First-principles data

## amorphous In-Ga-Zn-O (In:Ga:Zn = 2:1:1), O atom (neighbours Zn at 1.86 Å (which has 3 O), In at 2.19 Å (5 O), In at 2.28 Å (5 O), In at 2.47 Å (6 O); 3.86 Å from the defect) at an O vacancy (charge 0; the missing O was bonded to 3 In and 1 Ga; nearest metals In at 1.5 Å, In at 1.9 Å, Ga at 2.4 Å, In at 2.8 Å and Zn at 3.2 Å), broadened by 1 eV, energy scale aligned to the experimental peak of ZnO
LAK with a full core hole on r2SCAN geometries results
remark: not checked against measurements; a learned potential made the glass; includes a lasting rearrangement of the glass
σ_peak (O K-edge absorption, 1st of 3 peaks): 1.18 Mb
O K-edge absorption cross section at the 2nd of 3 peaks: 0.68 Mb
peak absorption cross section σ_peak at the oxygen K edge (3rd peak out of 3): 0.39 Mb

## a single Zn adatom on one layer of pseudomorphic Zn on Cu(111)
RPBE results
remark: the same calculation in r2SCAN+rVV10 missed its lab check on metal adatoms; the added element's arrangement is assumed
adsorption energy relative to the free atom (negative = bound): -0.014 eV

## a-HfO₂ with an areal fluorine density of 6.7×10¹⁴ cm⁻², ligand transfer F* + Al(CH3)3 → CH3* + AlF(CH3)2, which hands CH3 to a top Hf atom (originally bonded to 5 F and 1 O), in-plane supercell area: 1.19 nm2
rev-vdW-DF2//r2SCAN+rVV10 results
remark: r2SCAN+rVV10 missed its lab check on barriers; a higher saddle may lie on the way; a lower path may exist; one patch of a glass that a learned potential made; the surface is metastable, as it has a lower form
activation barrier relative to the adsorbed state: 0.66 eV
energy of the TS referenced to the separated reactants: -0.30 eV
barrier for the reverse step, starting from the adsorbed products: 0.90 eV
overall barrier including desorption (largest rise from any state to a later one): 1.37 eV

## wurtzite Al₀.₆₇Sc₀.₃₃N doped with 8.33% Y on the cation sites, (0001) film, equibiaxial strain +1%, one SQS realization, cell contents Al₂₈Sc₁₆Y₄N₄₈
r2SCAN+rVV10 results
remark: this method missed its lab check
k_t²: 27.4 %

## the reaction H2O* → OH* + H* on Al/Sc-terminated Al3Sc(111)
optB88-vdW//rev-vdW-DF2 results
remark: the same calculation in rev-vdW-DF2 missed its lab check
activation barrier relative to the adsorbed reactant: 0.67 eV
E_a,app (from the gas-phase reactant): -0.09 eV

## gas-phase dissociation ZnCl2(NMe3) → ZnCl2 + NMe3
B2GP-PLYP-D3(BJ)//ωB97X-D3(BJ) results
remark: not checked against measurements
bond strength (BDE, 0 K): 1.14 eV

## alpha-Al₂O₃, Re dopant on an Al site (ReAl)
DFT-HSE06 results
zero-phonon line (ZPL) for hole capture at q = 0: 4.71 eV
Franck–Condon relaxation energy on hole trapping by the 0 charge state: 1.04 eV
avg. phonon energy (h⁺ capture at q = 0): 95 meV
HR factor S, lower limit (h⁺ capture, charge state 0): 11.0
classical barrier ΔE_b for non-radiative hole capture in the 0 charge state: 3.21 eV
photoluminescence peak energy for radiative recombination of a valence-band hole with the defect in charge state 0: 3.66 eV

## bare β-Si3N4(0001), C atom (bonded to 3 H and Al, and to Si of the surface; one of 2 alike) of intact adsorbed AlMe3, coverage 0.67 per nm²
r2SCAN ΔSCF on r2SCAN+rVV10 geometries results
remark: not checked against measurements; the surface is metastable, as it has a lower form; at best metastable, as a reacted form is lower
C 1s BE shift from the vapor-phase AlMe3 value for C with bonds to 3 H and Al: 0.85 eV
C 1s BE shift (initial-state only, vs. C bound to 3 H and Al in Me3Al gas): 2.41 eV
final-state (screening) part of the C 1s shift (relative to C bonded to 3 H and Al in gaseous AlMe3): -1.56 eV

## elementary step TiBr₄* + AlH₃* → AlH₃Br* + TiBr₃* on the Al-terminated (110) surface of γ-TiAl
optB88-vdW//rev-vdW-DF2 results
remark: the same calculation in rev-vdW-DF2 missed its lab check; a lower path, on which other bonds change too, may exist
activation energy E_a (reference: reactants adsorbed separately): 0.93 eV

## reaction of [NbO(OH)₃(H₂O)₂] with C₆H₆O₂ in water to give [NbO(C₆H₅O₂)(OH)₂(H₂O)] and 2 H₂O, ligand, in any protonation state: catecholate
DLPNO-CCSD(T)/CBS//B3LYP-D4 plus ωB97M-V/SMD solvation with no outer waters results
remark: not checked against measurements, and ωB97M-V/SMD's mean absolute error on binding constants is 8.1 log units
logarithmic equilibrium constant log K at 25 °C: 3.4

## hydroxyl-terminated hexagonal La₂O₃(0001) with a surface OH density of 10.0 nm⁻², reaction O-H* + O-Hf(NEtMe)3* → (O)2Hf(NEtMe)2* + HNEtMe (later ligand exchange; following O-H* + Hf(NEtMe)4 → O-Hf(NEtMe)3* + HNEtMe; the grafted Hf is bonded to one O and one OH of the surface), 1.20 nm² simulation cell
HSE06-D3(BJ)//r2SCAN+rVV10 results
remark: r2SCAN+rVV10 missed its lab check on barriers
energy barrier: 0.26 eV
ΔE‡_rev (adsorbed products): 0.71 eV
overall energy barrier including desorption (largest rise from any state to a later one): 0.84 eV

## amorphous InGaZnO4 of low density (4.75 g/cm³), O atom (bonded to 2 In and 1 Ga; 3.33 Å from the defect) at interstitial H (charge -1; as a hydroxyl; nearest metals Zn at 2.5 Å, In at 2.8 Å, Ga at 2.9 Å, In at 2.9 Å and Ga at 3.5 Å)
HSE06 on r2SCAN geometries results
remark: such values missed their lab check; a learned potential made the glass; it may ionize in a larger cell; metals trap two of the electrons, and in HSE06 such forms are almost never as stable as charge +1; includes a lasting rearrangement of the glass
NQCC C_Q for ¹⁷O: 5.35 MHz